First-principles data

gas-phase reaction CH2F2 → CHF2 + H by a collision-limit estimate on ωB97M-V//PBE0-D3(BJ) (remark: not checked against measurements) -> log10 of an upper bound on the high-pressure rate constant in s⁻¹ (200 °C) -29.5, log10 of an upper bound on the high-pressure rate constant in s⁻¹ (300 °C) -21.3, log10 of an upper bound on the high-pressure rate constant in s⁻¹ (400 °C) -15.6
gas-phase reaction CuF → Cu + F by a collision-limit estimate on ωB97M(2)//PBE0-D3(BJ) (remark: not checked against measurements) -> log10 of an upper bound on the high-pressure rate constant in s⁻¹ (200 °C) -30.0, log10 of an upper bound on the high-pressure rate constant in s⁻¹ (300 °C) -22.1, log10 of an upper bound on the high-pressure rate constant in s⁻¹ (400 °C) -16.6
gas-phase reaction BeBr2 → BeBr + Br by a collision-limit estimate on ωB97M-V//PBE0-D3(BJ) (remark: not checked against measurements) -> log10 of an upper bound on the high-pressure rate constant in s⁻¹ (200 °C) -35.4, log10 of an upper bound on the high-pressure rate constant in s⁻¹ (300 °C) -26.4, log10 of an upper bound on the high-pressure rate constant in s⁻¹ (400 °C) -20.1
gas-phase reaction YCl2(NMe2) → YCl2 + NMe2 by a collision-limit estimate on ωB97M(2)//PBE0-D3(BJ) (remark: not checked against measurements) -> log10 of an upper bound on the high-pressure rate constant in s⁻¹ (200 °C) -21.0, log10 of an upper bound on the high-pressure rate constant in s⁻¹ (300 °C) -14.0, log10 of an upper bound on the high-pressure rate constant in s⁻¹ (400 °C) -9.0
gas-phase reaction ZnMe(SiCl3) → ZnMe + SiCl3 by a collision-limit estimate on CCSD(T)//PBE0-D3(BJ) (remark: not checked against measurements) -> log10 of an upper bound on the high-pressure rate constant in s⁻¹ (200 °C) -15.7, log10 of an upper bound on the high-pressure rate constant in s⁻¹ (300 °C) -9.7, log10 of an upper bound on the high-pressure rate constant in s⁻¹ (400 °C) -5.5
gas-phase reaction BHI2 → BI2 + H by a collision-limit estimate on CCSD(T)//PBE0-D3(BJ) (remark: not checked against measurements) -> log10 of an upper bound on the high-pressure rate constant in s⁻¹ (200 °C) -29.8, log10 of an upper bound on the high-pressure rate constant in s⁻¹ (300 °C) -21.7, log10 of an upper bound on the high-pressure rate constant in s⁻¹ (400 °C) -15.9
the gas-phase reaction Mo(C2Me2)(CO)5 → Mo(CO)5 + butyne, C2Me2: 2-butyne, butyne: 2-butyne by a collision-limit estimate on CCSD(T)//PBE0-D3(BJ) (remark: not checked against measurements) -> log10 of an upper bound on the high-pressure rate constant in s⁻¹ (200 °C) 5.7, log10 of an upper bound on the high-pressure rate constant in s⁻¹ (300 °C) 7.9, log10 of an upper bound on the high-pressure rate constant in s⁻¹ (400 °C) 9.4
the gas-phase reaction GeH2 → GeH + H by a collision-limit estimate on r2SCAN-D4//PBE0-D3(BJ) (remark: not checked against measurements) -> log10 of an upper bound on the high-pressure rate constant in s⁻¹ (200 °C) -15.2, log10 of an upper bound on the high-pressure rate constant in s⁻¹ (300 °C) -9.8, log10 of an upper bound on the high-pressure rate constant in s⁻¹ (400 °C) -5.9
gas-phase reaction ZnMeF → ZnMe + F by a collision-limit estimate on ωB97M-V//PBE0-D3(BJ) (remark: not checked against measurements) -> log10 of an upper bound on the high-pressure rate constant in s⁻¹ (200 °C) -42.2, log10 of an upper bound on the high-pressure rate constant in s⁻¹ (300 °C) -31.9, log10 of an upper bound on the high-pressure rate constant in s⁻¹ (400 °C) -24.6
gas-phase reaction CaI2 → CaI + I by a collision-limit estimate on ωB97M-V//PBE0-D3(BJ) (remark: not checked against measurements) -> log10 of an upper bound on the high-pressure rate constant in s⁻¹ (200 °C) -22.7, log10 of an upper bound on the high-pressure rate constant in s⁻¹ (300 °C) -15.9, log10 of an upper bound on the high-pressure rate constant in s⁻¹ (400 °C) -11.1
gas-phase reaction MoCp2H2 → MoCpH2 + Cp by a collision-limit estimate on r2SCAN-D4//PBE0-D3(BJ) (remark: not checked against measurements; a ground state's spin is unsure) -> log10 of an upper bound on the high-pressure rate constant in s⁻¹ (200 °C) -28.7, log10 of an upper bound on the high-pressure rate constant in s⁻¹ (300 °C) -19.6, log10 of an upper bound on the high-pressure rate constant in s⁻¹ (400 °C) -13.3
the gas-phase reaction VPh4 → VPh3 + Ph by a collision-limit estimate on ωB97M-V//PBE0-D3(BJ) (remark: not checked against measurements) -> log10 of an upper bound on the high-pressure rate constant in s⁻¹ (200 °C) -7.7, log10 of an upper bound on the high-pressure rate constant in s⁻¹ (300 °C) -2.9, log10 of an upper bound on the high-pressure rate constant in s⁻¹ (400 °C) 0.5
gas-phase reaction YCl3(CO) → YCl3 + CO by a collision-limit estimate on ωB97M(2)//PBE0-D3(BJ) (remark: not checked against measurements) -> log10 of an upper bound on the high-pressure rate constant in s⁻¹ (200 °C) 10.0, log10 of an upper bound on the high-pressure rate constant in s⁻¹ (300 °C) 11.2, log10 of an upper bound on the high-pressure rate constant in s⁻¹ (400 °C) 12.0
gas-phase reaction Sn(NEt2)2 → Sn(NEt2) + NEt2 by a collision-limit estimate on ωB97M(2)//PBE0-D3(BJ) (remark: not checked against measurements) -> log10 of an upper bound on the high-pressure rate constant in s⁻¹ (200 °C) -7.4, log10 of an upper bound on the high-pressure rate constant in s⁻¹ (300 °C) -2.6, log10 of an upper bound on the high-pressure rate constant in s⁻¹ (400 °C) 0.8
gas-phase reaction Mg(acac)2 → Mg(acac) + acac, acac: acetylacetonato by a collision-limit estimate on PBE0-D3(BJ) (remark: not checked against measurements) -> log10 of an upper bound on the high-pressure rate constant in s⁻¹ (200 °C) -35.1, log10 of an upper bound on the high-pressure rate constant in s⁻¹ (300 °C) -25.3, log10 of an upper bound on the high-pressure rate constant in s⁻¹ (400 °C) -18.4
the gas-phase reaction FeF2 → FeF + F by a collision-limit estimate on PBE0-D3(BJ) (remark: not checked against measurements; a ground state's spin is unsure) -> log10 of an upper bound on the high-pressure rate constant in s⁻¹ (200 °C) -43.0, log10 of an upper bound on the high-pressure rate constant in s⁻¹ (300 °C) -32.5, log10 of an upper bound on the high-pressure rate constant in s⁻¹ (400 °C) -25.2
the gas-phase reaction CoCp(CO)2 → Co(CO)2 + Cp by a collision-limit estimate on PBE0-D3(BJ) (remark: not checked against measurements) -> log10 of an upper bound on the high-pressure rate constant in s⁻¹ (200 °C) -16.7, log10 of an upper bound on the high-pressure rate constant in s⁻¹ (300 °C) -10.3, log10 of an upper bound on the high-pressure rate constant in s⁻¹ (400 °C) -5.9
gas-phase reaction SbMe2(NEt2) → SbMe2 + NEt2 by a collision-limit estimate on ωB97M(2)//PBE0-D3(BJ) (remark: not checked against measurements) -> log10 of an upper bound on the high-pressure rate constant in s⁻¹ (200 °C) -5.4, log10 of an upper bound on the high-pressure rate constant in s⁻¹ (300 °C) -1.1, log10 of an upper bound on the high-pressure rate constant in s⁻¹ (400 °C) 1.9
gas-phase reaction [BH2F]2 → 2 BH2F by a collision-limit estimate on PBE0-D3(BJ) (remark: not checked against measurements) -> log10 of an upper bound on the high-pressure rate constant in s⁻¹ (200 °C) 9.0, log10 of an upper bound on the high-pressure rate constant in s⁻¹ (300 °C) 10.6, log10 of an upper bound on the high-pressure rate constant in s⁻¹ (400 °C) 11.7
gas-phase reaction Ir(guan)3 → Ir(guan)2 + guan, guan: N,N'-diisopropyl-2-dimethylamidoguanidinato by a collision-limit estimate on r2SCAN-D4//PBE0-D3(BJ) (remark: not checked against measurements) -> log10 of an upper bound on the high-pressure rate constant in s⁻¹ (200 °C) -4.3, log10 of an upper bound on the high-pressure rate constant in s⁻¹ (300 °C) 0.5, log10 of an upper bound on the high-pressure rate constant in s⁻¹ (400 °C) 3.9
gas-phase reaction MoCl3 → MoCl2 + Cl by a collision-limit estimate on CCSD(T)//PBE0-D3(BJ) (remark: not checked against measurements) -> log10 of an upper bound on the high-pressure rate constant in s⁻¹ (200 °C) -24.8, log10 of an upper bound on the high-pressure rate constant in s⁻¹ (300 °C) -17.5, log10 of an upper bound on the high-pressure rate constant in s⁻¹ (400 °C) -12.4
gas-phase reaction GeH → Ge + H by a collision-limit estimate on ωB97M-V//PBE0-D3(BJ) (remark: not checked against measurements) -> log10 of an upper bound on the high-pressure rate constant in s⁻¹ (200 °C) -15.2, log10 of an upper bound on the high-pressure rate constant in s⁻¹ (300 °C) -9.9, log10 of an upper bound on the high-pressure rate constant in s⁻¹ (400 °C) -6.2
gas-phase reaction RuCpI(CO)2 → RuCp(CO)2 + I by a collision-limit estimate on ωB97M(2)//PBE0-D3(BJ) (remark: not checked against measurements) -> log10 of an upper bound on the high-pressure rate constant in s⁻¹ (200 °C) -11.5, log10 of an upper bound on the high-pressure rate constant in s⁻¹ (300 °C) -6.5, log10 of an upper bound on the high-pressure rate constant in s⁻¹ (400 °C) -3.0
gas-phase reaction GeCl3(OiPr) → GeCl2(OiPr) + Cl by a collision-limit estimate on CCSD(T)//PBE0-D3(BJ) (remark: not checked against measurements) -> log10 of an upper bound on the high-pressure rate constant in s⁻¹ (200 °C) -24.5, log10 of an upper bound on the high-pressure rate constant in s⁻¹ (300 °C) -17.2, log10 of an upper bound on the high-pressure rate constant in s⁻¹ (400 °C) -12.1
gas-phase reaction SbEt → Sb + Et by a collision-limit estimate on ωB97M-V//PBE0-D3(BJ) (remark: not checked against measurements) -> log10 of an upper bound on the high-pressure rate constant in s⁻¹ (200 °C) -4.5, log10 of an upper bound on the high-pressure rate constant in s⁻¹ (300 °C) -0.8, log10 of an upper bound on the high-pressure rate constant in s⁻¹ (400 °C) 1.7
the gas-phase reaction SiMeCl3 → SiCl3 + Me by a collision-limit estimate on ωB97M-V//PBE0-D3(BJ) (remark: not checked against measurements) -> log10 of an upper bound on the high-pressure rate constant in s⁻¹ (200 °C) -25.6, log10 of an upper bound on the high-pressure rate constant in s⁻¹ (300 °C) -17.9, log10 of an upper bound on the high-pressure rate constant in s⁻¹ (400 °C) -12.5
gas-phase reaction CoCp(C2H4)(CO) → CoCp(C2H4) + CO by a collision-limit estimate on r2SCAN-D4//PBE0-D3(BJ) (remark: not checked against measurements) -> log10 of an upper bound on the high-pressure rate constant in s⁻¹ (200 °C) -0.5, log10 of an upper bound on the high-pressure rate constant in s⁻¹ (300 °C) 2.9, log10 of an upper bound on the high-pressure rate constant in s⁻¹ (400 °C) 5.2
gas-phase reaction [GaCl2(OAc)]2 → 2 GaCl2(OAc) by a collision-limit estimate on PBE0-D3(BJ) (remark: not checked against measurements) -> log10 of an upper bound on the high-pressure rate constant in s⁻¹ (200 °C) 9.3, log10 of an upper bound on the high-pressure rate constant in s⁻¹ (300 °C) 11.3, log10 of an upper bound on the high-pressure rate constant in s⁻¹ (400 °C) 12.7
gas-phase reaction Rh(allyl)3 → Rh(allyl)2 + allyl by a collision-limit estimate on CCSD(T)//PBE0-D3(BJ) (remark: not checked against measurements; the program warned about an electronic state) -> log10 of an upper bound on the high-pressure rate constant in s⁻¹ (200 °C) -5.5, log10 of an upper bound on the high-pressure rate constant in s⁻¹ (300 °C) -1.1, log10 of an upper bound on the high-pressure rate constant in s⁻¹ (400 °C) 2.0
the gas-phase reaction TaCl4(hmds) → TaCl4 + hmds, hmds: bis(trimethylsilyl)amido by a collision-limit estimate on CCSD(T)//PBE0-D3(BJ) (remark: not checked against measurements) -> log10 of an upper bound on the high-pressure rate constant in s⁻¹ (200 °C) -20.3, log10 of an upper bound on the high-pressure rate constant in s⁻¹ (300 °C) -13.0, log10 of an upper bound on the high-pressure rate constant in s⁻¹ (400 °C) -7.9
gas-phase reaction VF → V + F by a collision-limit estimate on CCSD(T)//PBE0-D3(BJ) (remark: not checked against measurements; a ground state's spin is unsure; a large T1 diagnostic; the program warned about an electronic state) -> log10 of an upper bound on the high-pressure rate constant in s⁻¹ (200 °C) -43.3, log10 of an upper bound on the high-pressure rate constant in s⁻¹ (300 °C) -33.1, log10 of an upper bound on the high-pressure rate constant in s⁻¹ (400 °C) -25.9
gas-phase reaction ZnPh2 → ZnPh + Ph by a collision-limit estimate on ωB97M-V//PBE0-D3(BJ) (remark: not checked against measurements) -> log10 of an upper bound on the high-pressure rate constant in s⁻¹ (200 °C) -19.0, log10 of an upper bound on the high-pressure rate constant in s⁻¹ (300 °C) -12.2, log10 of an upper bound on the high-pressure rate constant in s⁻¹ (400 °C) -7.4